Calculated properties

When CsScC2S6 [R-3] is calculated with PBEsol, the lowest q = 0 optical phonon frequency ν_opt (minus sign if imaginary) is -44.50 cm⁻¹. When niobium metal (Nb) [Fddd, no. 70] is calculated with PET-OMAD-S (machine-learned potential), the lowest q = 0 optical phonon frequency ν_opt (minus sign if imaginary) is 23.36 cm⁻¹. When Ag2CdS4Zr [I-42m, no. 121] ((100) biaxial strain, ε∥ = -1.5%, ε⊥ = 0) is calculated with r2SCAN, the lowest q = 0 optical phonon frequency ν_opt (minus sign if imaginary) is 28.92 cm⁻¹. When copper(II) oxide (CuO) [P3m1, no. 156] is calculated with PET-MAD-S 1.6 (machine-learned potential), the lowest q = 0 optical phonon frequency ν_opt (minus sign if imaginary) is 34.49 cm⁻¹. We ran r2SCAN on CsF6LiNi [P312, no. 149] (same cell size and shape as CsLiPdF6) and found that its lowest q = 0 optical phonon frequency ν_opt (minus sign if imaginary) is 44.66 cm⁻¹. When MnNi4Pt [Cmmm, no. 65] (-0.75% axial strain in the [100] direction) is calculated with SevenNet-l3i5 (machine-learned potential), the lowest q = 0 optical phonon frequency ν_opt (minus sign if imaginary) is 116.8 cm⁻¹. When CuV4Zn [P4/mmm, no. 123] is calculated with PBEsol, the lowest q = 0 optical phonon frequency ν_opt (minus sign if imaginary) is 81.95 cm⁻¹. We ran PET-OMat-S (machine-learned potential) on GaRh2Ta [I4/mmm, no. 139] and found that its lowest q = 0 optical phonon frequency ν_opt (minus sign if imaginary) is 112.3 cm⁻¹. When AlMg2Pd2 [Immm, no. 71] is calculated with PET-OMAD-S (machine-learned potential), the lowest q = 0 optical phonon frequency ν_opt (minus sign if imaginary) is 66.11 cm⁻¹. We ran PET-MAD-S 1.6 (machine-learned potential) on AsGa3N2 [P3m1, no. 156] ((10-10) biaxial strain, ε = -1%) and found that its lowest q = 0 optical phonon frequency ν_opt (minus sign if imaginary) is 38.04 cm⁻¹. Experimentally, ZrO2 (P42/nmc) has a thermal conductivity of 3 W/(m K) (tetragonal (Y-TZP), ceramic, yttria-stabilised), a thermal conductivity of 2.3 W/(m K) (TZP ceramic) and a thermal conductivity of 2.5 W/(m K) (tetragonal, ceramic, 293 K, Y2O3-stabilised (Y-TZP)). When tetragonal zirconium oxide is calculated with PBEsol, the lowest q = 0 optical phonon frequency ν_opt (minus sign if imaginary) is 115.0 cm⁻¹, the orientation-averaged phonon thermal conductivity at 300 K is 5.559 W/m-K, the lattice thermal conductivity κ⊥ (normal to c) at 300 K is 6.238 W/m-K, the c-axis component of the lattice thermal conductivity tensor at 300 K is 4.203 W/m-K and the average lattice thermal conductivity of the isotopically pure crystal at 300 K is 5.580 W/m-K. We ran r2SCAN on CaInMg [P4/nmm, no. 129] (under 1 GPa pressure) and found that its lowest q = 0 optical phonon frequency ν_opt (minus sign if imaginary) is 75.25 cm⁻¹.